Calculated properties

1. orthorhombic (Pca2_1) Hf$_{0.5}$Zr$_{0.5}$O$_2$(001) ferroelectric capacitor with Al(110) electrodes at zero bias, monodomain ordered-alloy ferroelectric 8 cation layers thick, fcc Al constrained to its in-plane lattice, abrupt interfaces, polarization with respect to Fm-3m fluorite: TASK on r2SCAN+rVV10 geometries (remark: not checked against measurements; the electrode is strained by up to 6.9%; an electrode reconstructed) out-of-plane electric field in the film (negative if it opposes the polarization) 2.5 MV/cm
2. orthorhombic (Pca2_1) Hf$_{0.5}$Zr$_{0.5}$O$_2$(111) ferroelectric capacitor with Ru(0001) electrodes at zero bias, N = 6 cation planes, ordered solid solution, hcp Ru coherently strained to the film, abrupt single-domain slab, P measured from cubic Fm-3m fluorite, one monolayer of Al in place of the top electrode's first plane, polarized toward the top interface: RPBE on r2SCAN+rVV10 geometries (remark: not checked against measurements) out-of-plane electric field in the film (negative if it opposes the polarization) -2.1 MV/cm
3. short-circuited CoSi$_2$/o-Hf$_{0.5}$Zr$_{0.5}$O$_2$/CoSi$_2$ heterostructure (polar Pca2_1 phase, Si-terminated electrodes, all layers (001)-oriented), 8 cation planes thick, ordered alloy, fluorite-type CoSi2 strained to fit the film, abrupt single-domain model, polarization counted from cubic fluorite, with 1/2 O removed for each outermost cation at its top interface, polarized away from the top interface: LDA on r2SCAN+rVV10 geometries (remark: not checked against measurements; the electrode is strained by up to 5.1%) out-of-plane electric field in the film (negative if it opposes the polarization) -0.7 MV/cm
4. a shorted capacitor of polar (Pca21) HfO2 (111) between Ru(0001) electrodes, 6 cation planes thick, hcp Ru strained to fit the film, abrupt single-domain model, polarization counted from cubic fluorite, with 1/2 O added and 1/2 H added for each outermost cation at its top interface, polarized away from the top interface: TASK on r2SCAN+rVV10 geometries (remark: not checked against measurements) out-of-plane electric field in the film (negative if it opposes the polarization) -1.8 MV/cm
5. shorted thin-film capacitor of wurtzite-structured Zn$_{0.67}$Mg$_{0.33}$O(0001) with N-terminated ZrN(111) as top and bottom electrodes, thickness = 8 cation planes, lower-concentration cation in ordered zigzag chains, misfit strain applied to the rock-salt ZrN electrodes, abrupt interfaces and a single domain assumed: RPBE on r2SCAN+rVV10 geometries (remark: not checked against measurements; an electrode reconstructed; a band edge is near the Fermi level in r2SCAN+rVV10, so carriers may spill into the film) out-of-plane electric field in the film (negative if it opposes the polarization) -3.2 MV/cm